Relaxed structures from a DFT study of a regular Si atom (as a self-trapping site) near the interface of HfO2/SiO2 on Si0.75Ge0.25(001) strained to Si

They can include metastable forms and reference structures, such as a clean host or a free molecule. Learned potentials proposed many of the starting structures, and made any amorphous part.

A periodic cell (Ge22H4Hf33O130Si100), relaxed in r2SCAN:
289
Lattice="10.8885 0 0 0 10.8885 0 1.0626 -0.3853 38.1647" pbc="T T T"
O 8.362 8.248 0.033
O 2.787 2.756 0.057
Si 3.989 3.857 0.119
Si 9.541 9.36 0.143
Si 4.039 9.405 0.233
Si 1.549 1.743 0.348
Si 1.935 7.102 0.315
Si 7.272 7.074 0.306
Si 7.517 1.849 0.483
Si 9.16 3.614 0.464
Ge 2.823 0.072 1.529
Si 5.654 2.821 1.54
Si 0.236 8.213 1.523
Ge 5.608 8.217 1.549
Si 8.544 0.104 1.615
Si 3.06 5.521 1.574
Ge 8.31 5.456 1.67
Ge 0.059 2.797 1.777
Si 4.297 1.413 2.898
Si 9.796 6.836 2.946
Ge 7.03 9.645 2.918
Ge 1.568 4.249 2.978
Si 4.345 6.834 3.035
Si 1.526 9.57 2.983
Si 6.905 4.146 3.066
Si 9.766 1.335 3.179
Si 5.621 0.077 4.329
Ge 2.935 2.765 4.332
Si 2.926 8.22 4.334
Ge 8.391 8.199 4.33
Si 8.327 2.763 4.39
Si 0.205 5.549 4.407
Si 0.258 -0.001 4.473
Si 5.646 5.511 4.468
Si 6.97 1.407 5.723
Si 9.728 4.135 5.747
Si 1.572 6.888 5.731
Si 4.292 9.581 5.732
Si 1.592 1.409 5.793
Si 4.261 4.141 5.753
Si 7.03 6.863 5.797
Si 9.735 9.554 5.759
Ge 8.349 0.042 7.115
Si 2.969 0.07 7.142
Si 0.201 2.771 7.138
Ge 5.606 2.75 7.122
Ge 2.904 5.51 7.138
Si 8.403 5.506 7.145
Si 5.651 8.227 7.143
Ge 11.069 8.179 7.149
Si 9.731 1.404 8.508
Si 1.538 4.137 8.529
Ge 6.996 4.15 8.52
Si 4.311 6.851 8.526
Ge 1.569 9.598 8.524
Si 7.003 9.568 8.54
Si 4.289 1.4 8.567
Si 9.72 6.829 8.578
Si 11.031 0.031 9.893
Si 5.683 0.054 9.918
Ge 8.351 2.729 9.936
Si 2.938 2.819 9.883
Si 5.625 5.496 9.927
Si 11.088 5.475 9.934
Ge 2.954 8.201 9.942
Si 8.354 8.212 9.924
Si 1.543 1.424 11.122
Si 4.3 4.138 11.342
Si 9.695 4.14 11.275
Si 1.552 6.83 11.316
Si 6.979 6.855 11.275
Si 4.366 9.586 11.278
Si 9.688 9.569 11.338
Si 6.993 1.367 11.384
Ge 2.948 0.131 12.497
Ge 11.044 2.682 12.541
Ge 8.325 5.499 12.686
Si 2.965 5.552 12.695
Ge 5.673 8.208 12.743
Si 11.083 8.201 12.672
Si 8.325 -0.003 12.789
Si 5.648 2.752 12.751
Ge 1.551 4.092 13.885
Si 1.636 9.614 13.862
Si 9.755 1.337 14.062
Si 4.274 1.352 14.071
Si 9.732 6.87 14.079
Si 6.974 4.12 14.152
Si 4.227 6.923 14.183
Ge 7.024 9.541 14.347
Si 2.625 2.518 15.233
Si 10.903 5.227 15.236
Si 0.531 0.187 15.291
Si 8.693 2.982 15.325
Si 3.242 8.782 15.345
Si 5.039 10.434 15.394
Si 5.828 5.764 15.452
Si 8.241 7.848 15.635
O 1.555 1.385 15.736
O 9.799 4.116 15.799
O 7.047 6.766 15.881
H 0.777 5.835 16.346
O 3.044 3.314 16.583
O 8.148 2.208 16.659
O 11.167 10.247 16.692
H 5.276 -0.022 16.802
O 2.449 8.65 16.808
O 5.122 5.396 16.875
O 8.877 8.076 17.137
Si 1.253 9.364 17.669
Si 2.572 3.388 18.129
O 6.447 3.525 18.085
Si 7.84 2.702 18.173
O 1.046 3.981 18.238
O 10.011 5.909 18.177
Si 5.301 4.648 18.29
Si 9.767 7.5 18.379
O 11.2 8.254 18.376
O 9.207 3.461 18.656
O 2.659 1.91 18.751
O 3.806 4.229 18.797
Si 10.48 4.486 18.821
O 1.946 10.27 18.816
O 7.456 1.464 19.117
O 5.936 5.575 19.458
Si 2.041 0.753 19.677
O 8.997 7.743 19.814
O 11.421 1.256 20.041
O 6.631 10.051 20.172
Si 7.508 0.522 20.421
O 10.706 4.722 20.393
O 9.102 0.226 20.626
O 2.903 0.558 21.025
Si 6.376 5.185 20.973
Si 10.371 1.009 21.22
O 7.816 4.513 21.233
Si 9.177 7.983 21.414
Hf 5.962 8.791 21.522
O 5.272 4.152 21.602
O 6.378 6.65 21.688
O 7.043 1.201 21.805
O 10.354 8.933 21.784
O 3.226 5.741 21.855
Hf 9.693 4.447 22.002
O 4.111 8.201 21.985
O 10.015 2.396 22.063
O 7.84 8.562 22.246
O 2.849 3.124 22.336
O 9.302 6.564 22.258
Si 3.881 4.354 22.366
O 1.525 7.663 22.364
O 11.045 0.263 22.494
Si 3.004 7.177 22.554
O 5.322 10.278 22.771
Hf 3.151 0.995 22.933
O 11.278 4.784 23.313
Hf 0.685 9.216 23.316
Hf 7.566 6.634 23.522
O 2.581 9.937 23.476
Hf 6.559 0.828 23.696
O 4.878 1.935 23.754
O 1.599 1.777 23.898
O 3.832 4.59 24.024
O 6.457 5 23.998
Hf 10.431 1.519 24.109
O 8.848 4.838 24.117
O 8.401 1.947 24.171
O 3.346 7.221 24.237
O 5.862 7.607 24.217
Hf 1.847 3.799 24.326
Hf 4.414 9.22 24.391
Hf 10.429 6.009 24.893
O 11.452 7.821 24.871
O 10.642 10.581 24.892
O 8.725 7.414 24.985
O 6.289 10.102 25.035
Hf 7.476 3.576 25.17
Hf 5.032 5.903 25.17
O 3.774 0.256 25.282
O 11.001 3.039 25.415
O 1.379 5.457 25.62
O 6.562 1.637 25.705
Hf 4.515 2.136 25.89
O 2.701 2.979 26.056
O 5.574 3.974 26.105
Hf 2.163 7.277 26.202
O 3.729 8.739 26.296
O 6.685 6.26 26.52
O 3.753 5.97 26.697
O 8.656 9.679 26.724
O 9.79 5.936 26.773
Hf 10.571 10.383 26.941
Hf 6.89 10.588 26.891
O 7.986 3.732 27.05
Hf 8.315 7.515 26.992
O 1.504 0.725 27.074
O 1.302 9.07 27.096
O 9.938 1.398 27.172
Hf 0.943 2.666 27.29
Hf 3.048 10.397 27.296
O 4.665 0.892 27.558
O 6.472 8.835 27.757
Hf 6.487 4.881 28.076
O 7.247 1.085 28.33
O 10.384 3.824 28.337
O 1.956 6.853 28.26
O 9.995 7.817 28.268
Hf 8.845 2.442 28.498
O 2.192 3.785 28.474
O 4.863 3.676 28.654
Hf 3.405 5.438 28.698
O 8.036 6.094 28.729
Hf 9.961 5.748 28.904
O 10.616 10.248 29.008
O 5.201 6.43 29.051
Hf 0.869 8.454 29.163
O 2.765 9.705 29.22
Hf 5.549 1.786 29.348
O 7.311 3.447 29.511
O 0.906 1.788 29.6
Hf 5.693 8.425 29.597
O 5.398 10.526 29.896
O 3.637 1.453 30.073
Hf 2.35 2.946 30.325
O 11.139 6.747 30.304
O 9.207 1.785 30.396
O 7.358 8.208 30.509
O 2.917 5.033 30.598
Hf 10.799 0.41 30.717
O 9.577 4.535 30.887
O 11.58 9.151 31.081
Hf 3.68 10.493 31.117
O 4.454 8.556 31.229
O 5.852 2.531 31.286
Hf 7.888 3.151 31.512
O 1.074 3.5 31.849
O 1.606 0.376 32.006
Si 10.588 4.303 32.115
Si 7.702 8.325 32.081
O 3.476 3.13 32.233
O 7.123 4.857 32.2
Hf 11.132 7.543 32.166
O 9.164 7.72 32.355
O 9.838 0.089 32.482
O 2.394 7.016 32.496
O 7.474 9.843 32.544
O 4.534 0.72 32.58
Si 4.832 2.292 32.559
Hf 2.58 4.962 32.686
O 7.7 1.623 32.764
O 11.249 5.587 32.834
O 6.486 7.491 32.867
Si 8.357 0.202 33.099
O 4.765 5.777 33.112
Hf 4.077 7.802 33.141
O 2.979 9.558 33.117
O 9.719 3.428 33.203
Si 6.415 5.848 33.213
Si 1.586 10.348 33.399
O 5.376 3.018 33.929
O 11.367 9.096 33.916
O 7.317 5.828 34.579
O 8.279 0.058 34.73
O 1.589 0.438 34.654
O 2.523 5.061 34.653
Si 9.957 3.369 34.862
O 3.629 7.453 35.058
O 11.463 2.759 35.183
O 9.437 7.531 35.176
O 9.742 4.909 35.335
O 3.407 2.213 35.377
O 8.704 2.541 35.445
O 1.055 7.11 35.441
Si 10.883 8.295 35.366
Si 5.013 2.593 35.46
Si 8.639 6.108 35.483
Si 1.845 1.739 35.568
Si 2.512 6.391 35.564
Si 7.783 1.217 35.738
O 6.159 1.445 35.742
O 5.283 3.704 36.646
O 10.943 9.248 36.685
O 8.021 6.105 36.982
O 1.765 1.216 37.104
O 2.586 5.927 37.117
O 8.175 0.748 37.225
H 5.713 9.601 37.174
H 10.742 3.632 37.307
O 3.991 7.904 37.951
